{"compound": "single Sb adatom at a close-packed step on the Pt(100) surface", "method": "r²SCAN+rVV10", "remark": "the program warned about an electronic state", "first-neighbour Pt distance at the step foot [Å]": 2.65, "Bader atomic charge at the step foot [e]": 0.81, "absolute Hirshfeld spin magnetic moment at the base of the step [μ_B]": 0.00}